Computed values

Compound & Symmetry & Case & Method & Remark & Result \\
\hline
amorphous Al$_2$O$_3$ layer on beta-Ga$_2$O$_3$($\bar{2}$01) & - & Al atom (bonded to 4 O at 1.75 to 1.83 Å; 2.4 Å from the defect's centre; 2.3 Å into the amorphous Al2O3 from the interface) at an O vacancy with added 2 H (charge +2; 0.6 Å into the amorphous Al2O3 from the interface) in a stack & r2SCAN ΔSCF on HSE06 geometries & atoms' shifts narrowly missed their lab check; one small model of the interface; the glass has partly ordered; atoms move off their sites; the frozen core made Al's shifts 12% off in test molecules & Al 2p chemical shift relative to the same atom in the absence of the defect 1.32 eV \\
wurtzite aluminum nitride & P6$_3$mc & Na-on-Al substitution, charge -1, spin 1/2, about Cs symmetry, nucleus: Al with 4 N at 1.81 to 1.91 Å, 5.12 Å from the atom with the most spin, mean of 2 alike & PBEsol on HSE06 geometries & - & ²⁷Al C$_Q$ -6.87 MHz; spin density integrated over the atom's Voronoi cell 0.002 electrons \\
alpha-quartz SiO2 & P3221 & Mg on Si's site next to interstitial Cu, in its lowest form at each charge & DD-r2SCAN & not checked against measurements & relaxation volume ΔV$_{rel}$ of the -1 charge state, Fermi energy at the valence band edge 29.9 Å3; relaxation volume ΔV$_{rel}$ of the -1 charge state, Fermi energy at the conduction band edge 9.2 Å3; change in formation energy per unit tensile biaxial strain in the (001) plane for charge state -1 with the Fermi level at the valence band maximum -153 meV/%; minimum ∂E$_{form}$/∂ε over orientations, uniaxial tension along [100] with lateral relaxation, charge state -1, Fermi level at E$_v$ -97 meV/%; formation energy change per unit tensile strain under [100] uniaxial stress, highest value over orientations, q = -1, E$_F$ at the valence band maximum -15 meV/% \\
bixbyite yttrium oxide & - & F-on-O substitution, net spin moment: 0 μB for charge +1, 1 μB for charge 0 & HISS & - & configuration-coordinate difference ΔQ between the q = +1 and q = 0 equilibrium geometries 2.94 amu^½ Å; maximum ionic displacement between the +1 and 0 charge states 0.18 Å \\
organosilicate glass (SiCOH) with 25% of the bridging O atoms replaced by CH$_2$ (Si$_{32}$C$_{16}$O$_{48}$H$_{32}$ supercell) & - & reaction Si-O + CH3OH → Si-OCH3 + H-O of one molecule with one Si-O bond, representative scissile bond of 1.62 Å, attacked Si center 4-fold coordinated by O, departing O 2-fold by Si with a bond angle of 128° & r2SCAN on r2SCAN+rVV10 geometries & the same calculation in r2SCAN+rVV10 missed its lab check on reaction energies; the glass is a bond-switching model & reaction energy ΔE referenced to the isolated molecule and the bare glass, negative if favorable 1.46 eV \\
CO (one molecule) on free-standing h-BN monolayer with a mono-H-terminated 13-atom pore (the three rings about one B, 9 rim atoms) & - & at the bottom of the physisorption potential well & r2SCAN+rVV10 & - & O-C bond length in the molecule 1.135 Å; maximum atomic displacement Δr$_{max}$ within the membrane 0.36 Å; total spin magnetic moment 0.00 μ_B \\
cubic titanium carbide (TiC) & Fm$\bar{3}$m & Be diffusion by exchange with a vacancy, substituting for Ti, as a complex with a vacant Ti site & RPBE on r2SCAN geometries & the same calculation in r2SCAN missed its lab check; a lower path may be missing; may be too low, as another hop didn't converge & activation energy of diffusion at a fixed vacancy concentration 3.39 eV \\
an O vacancy in amorphous In-Al-Zn oxide (In:Al:Zn = 3:1:2) & - & mean over sites & DFT-r2SCAN & a learned potential made the glass; not checked against measurements & E$_a$,min (single vacancy hop, q = +2) 0.60 eV \\
amorphous In-Ga-Zn oxide (In:Ga:Zn = 1:3:2) & - & O atom (bonded to 1 In, 1 Ga and 1 Zn; 2.35 Å from the defect) at an O vacancy holding one H (charge -1; as H on metal; the missing O was bonded to 2 Ga and 1 Zn; nearest metals Ga at 1.6 Å, Zn at 1.7 Å, Ga at 1.9 Å, Ga at 2.9 Å and Zn at 3.4 Å) & DFT-r2SCAN & not checked against measurements; a learned potential made the glass; it may ionize in a larger cell; metals trap two of the electrons, and in HSE06 such forms are almost never as stable as charge +1; without the cell's charged background, about 0.2 eV higher per unit of positive charge; with the core hole its sign may differ & initial-state O 1s core-level shift (CLS) from the mean O binding energy in the defect-free film -0.55 eV; initial-state O 1s core-level binding energy shift relative to the same atom in the defect-free structure -0.09 eV \\
Al$_2$O$_3$/GaSb(001) stack (Ga-terminated substrate) & - & O atom (bonded to 3 Al at 1.74 to 2.00 Å; 5.4 Å into the amorphous Al2O3 from the interface) in a stack & HSE06 ΔSCF & atoms' shifts narrowly missed their lab check; one small model of the interface & O 1s BE shift (reference: mean peak position inside the amorphous Al$_2$O$_3$ film) 0.04 eV \\
rock-salt ZnO co-doped with 16.7 at.% Li and 16.7 at.% Sc (cation basis) & - & fully relaxed, single Zn$_{32}$Li$_8$Sc$_8$O$_{48}$ SQS & DFT-r2SCAN & not checked against measurements & a 4.280 Å \\
gaseous InMe(OiPr) & - & name: isopropoxo(methyl)indium & binary-encounter-Bethe (BEB) theory on G0W0 levels//ωB97X-D3(BJ) & not checked against measurements & total ionization cross section at an incident electron energy of 8 eV 0.0712 Å²; total ionization cross section at an incident electron energy of 10 eV 0.453 Å²; total ionization cross section at an incident electron energy of 12 eV 1.22 Å²; total ionization cross section at an incident electron energy of 15 eV 3.10 Å²; total ionization cross section at an incident electron energy of 20 eV 7.16 Å²; total ionization cross section at an incident electron energy of 30 eV 12.9 Å² \\
Pt adatom on Ir(110) & - & - & DFT-PBEsol & the same calculation in r2SCAN+rVV10 missed its lab check on barriers & minimum activation energy for surface diffusion by hopping 0.974 eV; adatom migration barrier for hopping in the second most favorable direction 1.529 eV; exchange diffusion barrier with a surface atom 1.281 eV \\
amorphous Ga-Zn-O with Ga:Zn = 2:1 & - & Ga atom (bonded to 4 O; 3.76 Å from the defect) at an O vacancy holding one H (charge -1; as H on metal; the missing O was bonded to 2 Ga and 1 Zn; nearest metals Ga at 1.4 Å, Zn at 1.8 Å, Ga at 2.2 Å, Ga at 3.1 Å and Ga at 3.2 Å) & HSE06 on r2SCAN geometries & such values missed their lab check; a learned potential made the glass; metals trap two of the electrons & ⁷¹Ga quadrupolar coupling constant C_Q -25.3 MHz \\
C5H4Et adsorbed on Rh(100) & - & in-plane cell area 1.82 nm² & RPBE//rev-vdW-DF2 & not checked against measurements & average formation energy per adsorbed species at 0.6 per square nanometre, relative to CH$_4$ and H$_2$ in the gas phase 6.68 eV; average formation energy per adsorbed species at 1.1 per square nanometre, relative to CH$_4$ and H$_2$ in the gas phase 6.86 eV; average formation energy per adsorbed species at 1.7 per square nanometre, relative to CH$_4$ and H$_2$ in the gas phase 6.95 eV; average formation energy per adsorbed species at 2.2 per square nanometre, relative to CH$_4$ and H$_2$ in the gas phase 7.01 eV; average formation energy per adsorbed species at 2.8 per square nanometre, relative to CH$_4$ and H$_2$ in the gas phase 7.14 eV \\
hexagonal hafnium diboride (HfB$_2$) & P6/mmm & Fe diffusion by exchange with a vacancy, at a Hf lattice site with a paired Hf vacancy, rich limits bounded by the pure elements or by spontaneously forming vacancies, no competing compounds included & optB86b-vdW on r2SCAN geometries & the same calculation in r2SCAN missed its lab check; may not be converged with the cell's size; an upper bound; diffusion in real samples may be far faster & diffusion activation energy at the equilibrium vacancy concentration under Hf-rich conditions 9.71 eV; diffusion activation energy at the equilibrium vacancy concentration under B-rich conditions 6.58 eV \\
the aqueous cleavage of the Si-O bond of Si(OSiH3)F2-OSiH3 (a cluster model of SiO2) by acetic acid & - & 3 further explicit waters, etchant at 1 mol/L, associative path & ωB97M-V/SMD//B3LYP-D4 & this method missed its lab check & Gibbs free energy of the intermediate (adduct) relative to the separated reactants at 25 °C 41.2 kJ mol⁻¹ \\
zircon (ZrSiO$_4$) & - & W interstitial, most stable configuration on the diffusion path & DFT-HSE06 & not checked against measurements & relaxation volume ΔV$_{rel}$ of the +2 charge state, Fermi energy at the valence band edge 13.8 Å3; relaxation volume ΔV$_{rel}$ of the +2 charge state, Fermi energy at the conduction band edge 22.6 Å3 \\
the reaction Pt(CH3)3(Cp)* → Pt(CH3)3* + (Cp)* on Si-terminated PtSi(011) (axes b < a < c) precovered with 3.8 CH3 per nm² & - & 1.58 nm² cell & RPBE//rev-vdW-DF2 & the barrier may be too high, as the path starts above the reactants' lowest state; the saddle has no imaginary mode on a rigid slab; further bonds break past the saddle & TS energy vs. gas-phase reactant 1.64 eV \\
4H-silicon carbide & P6$_3$mc & defect pair of a F-on-C substitution and a vanadium-on-Si substitution, 4H polytype, charge 0, spin 1, on the hexagonal site of Si and the quasi-cubic site of C, about Cs symmetry, nucleus: Si with 4 C at 1.87 to 1.90 Å, 3.16 Å from the atom with the most spin, mean of 2 alike & r2SCAN on HSE06 geometries & - & spin density integrated over the atom's Voronoi cell 0.007 electrons \\
Sn at the (11-24)[1-100] symmetric tilt grain boundary in hcp Ru & - & one solute atom per 0.65 nm² & RPBE & the same calculation in r2SCAN missed its lab check & solute binding energy at the most stable site relative to a substitutional site in bulk Ru, negative if bound -1.08 eV \\
WSe$_2$ (monolayer) & - & one impact of a neutral 25 eV Kr atom, normal incidence, on a line 0.51 Å from Se at the top and 1.48 Å from W 1.7 Å below the top, slab at 0 K, depth measured down from the highest host atom, negative above it & r2SCAN molecular dynamics & one trajectory, not a mean & ΔPE at 1.3 fs -0.02 eV; ΔPE at 9.8 fs 0.07 eV; ΔPE at 18.5 fs 0.89 eV; ΔPE at 27.4 fs 5.10 eV; ΔPE at 38.8 fs 12.83 eV; ΔPE at 41.7 fs 12.21 eV \\
monoclinic hafnium oxide & - & defect pair of a Lu-on-Hf substitution and a Nb-on-Hf substitution, charge -1, spin 1/2, about C1 symmetry, nucleus: O with 1 Nb at 2.02 Å and 2 Hf at 2.07 to 2.12 Å, 2.02 Å from the atom with the most spin & r2SCAN on HSE06 geometries & in a test radical the isotropic part was over 25% off the all-electron value & isotropic hyperfine parameter a for ¹⁷O 0.00 MHz; ¹⁷O anisotropic HFCC A$_{aniso}$ (A∥ = A$_{iso}$ + 2A_aniso) -3.51 MHz \\
decomposition of adsorbed CHOH to adsorbed HCO and adsorbed H on the nitrogen-terminated (10$\bar{1}$1) face of ε-TaN & - & - & rev-vdW-DF2 & not checked against measurements & reaction energy for separately adsorbed reactants and products -1.99 eV \\
amorphous Ga-Zn-O with Ga:Zn = 1:5 & - & Zn atom (bonded to 5 O at 1.94 to 2.32 Å), quenched structure 3, no defects & DFT-r2SCAN & such values missed their lab check; a learned potential made the glass & C_Q(⁶⁷Zn) -20.2 MHz; electric field gradient asymmetry parameter 0.00 \\
bimolecular oxidative-addition reaction between Ru(CO)$_3$(g) and HF(g) producing RuHF(CO)$_3$(g) & - & - & r2SCAN-D4//ωB97X-D3(BJ) & the same calculation in ωB97M-V missed its lab check on transition metals' reaction enthalpies & heat of reaction ΔH at 298 K -151.9 kJ mol⁻¹ \\
perovskite polymorph of LaLuO$_3$ & - & film orientation: (110), biaxial strain: 0%, SG: P$\bar{1}$ & r2SCAN+rVV10 & not checked against measurements & Lu-site ECoN 6; Δr$_{max}$(Lu) from the ideal site 0.00 Å; Δr$_{max}$(O) from the ideal site 0.73 Å \\
entrance-channel complex of the gas-phase Ga(CH$_3$)$_2$F + Al(CH$_3$)$_3$ → Ga(CH$_3$)$_3$ + Al(CH$_3$)$_2$F exchange reaction & - & spin singlet & PW6B95-D3(BJ)//ωB97X-D3(BJ) & not checked against measurements & enthalpy at 298 K with respect to the infinitely separated reactants -51.1 kJ mol⁻¹ \\
N$_2$H$_4$ adsorbed at a hydroxylated β-Ga$_2$O$_3$(010) surface with 5.8 singly coordinated and 5.8 bridging OH per nm² & - & non-dissociative adsorption, θ = 0.73 nm⁻² & r2SCAN+rVV10 & - & deformation energy of the substrate 0.47 eV; energy cost of distorting the adsorbate from its free geometry to its adsorbed geometry 0.03 eV; interaction term of the adsorption energy, with adsorbate and surface in their deformed geometries -2.07 eV; nonlocal dispersion component of E$_{ads}$ -0.26 eV; ΔZPVE upon adsorption 0.11 eV; ω$_{max}$ of the adsorbate (harmonic) 3516 1/cm \\
reconstructed OH-terminated amorphous InGaZnO$_4$ after substitution of OH by F at an areal density of 1.7 nm⁻² & - & recoil ejection of F from the surface, 5.819 eV F recoil perpendicular to and away from the surface, site 0.55 Å below the outermost atom, 1 F–In surface bond, cell area 1.16 nm², 0 K, one run & r2SCAN molecular dynamics & the fragment may still share charge with the slab where its flight was stopped; a learned potential made the glass & peak magnitude of the restoring force acting on the F recoil 2.23 eV/Å; vertical rise Δz of F at maximum force 0.63 Å; outgoing angle θ$_{out}$ measured from the normal as the F gets clear of the surface 22 deg; E$_∥$ of F as it clears the surface 0.24 eV; lattice kinetic energy as the departing F atom clears the slab 0.19 eV; maximum substrate atom displacement at the moment of F escape 0.93 Å \\
bare Al(111) & - & C atom (in C6H5CoO; bonded to H, 2 C and Co; one of 5 alike) of the adsorbed product of the step CoCp(CO)2 → Co(C5H5)(CO)* + CO*, coverage 0.91 per nm² & r2SCAN ΔSCF on r2SCAN+rVV10 geometries & not checked against measurements; the product may have lower forms; a charge-transfer final state, so the main line may lie higher & core-level C 1s binding-energy shift (relative to C bonded to H, 2 C and Co in gaseous CoCp(CO)2, after adding the adsorbate-free surface's work function) -1.87 eV; final-state (screening) part of the C 1s shift (relative to C bonded to H, 2 C and Co in gaseous CoCp(CO)2, after adding the adsorbate-free surface's work function) -2.26 eV \\
zinc-blende GaAs & F-43m & B on Ga's site next to O on As's site, charge -1, Cs symmetry, local vibrational mode: the 2nd highest of 4 & PBEsol at r2SCAN's lattice & - & ω$_{harm}$ (64-site cell, 1 k-point) 546 1/cm \\